Calculated properties

r²SCAN predicts that a Zn atom (neighbours O at 1.89, 1.94, 1.95 and 1.96 Å; nearest metal Ga at 3.06 Å; 3.94 Å from the defect) at an O vacancy holding one H (charge 0; as H on metal; the missing O was bonded to 3 Ga; nearest metals Ga at 1.7 Å, Ga at 1.9 Å, Ga at 2.1 Å, Zn at 2.6 Å and Zn at 3.4 Å) in amorphous Ga-Zn oxide (Ga:Zn = 1:2) (remark: not checked against measurements; a learned potential made the glass; it may ionize in a larger cell; the isotropic part lacks core polarization; this form is never the stable one in HSE06) has an isotropic ⁶⁷Zn hyperfine coupling of 11.6 MHz, a principal ⁶⁷Zn hyperfine value (smallest in size) of 10.9 MHz, a principal ⁶⁷Zn hyperfine value (middle in size) of 11.0 MHz and a principal ⁶⁷Zn hyperfine value (largest in size) of 13.0 MHz. r2SCAN on r2SCAN+rVV10 geometries predicts that a surface O atom (bonded to 3 Hf, and to Si of the adsorbate; 1.0 Å below the adsorbate-free surface's top heavy atom) beside reacted SiCl4 (split into Cl3Si (on Hf and O) and Cl (on Hf)) on hydroxyl-covered monoclinic HfO₂(1̄11) with OH densities of 2.3 nm⁻² (terminal) and 2.3 nm⁻² (bridging) (θ = 0.76 nm⁻²) (remark: other products may be lower) has a Bader charge of O (ground state) of -1.50 e and a Bader charge of O (with the core hole, counting its charge) of -0.90 e.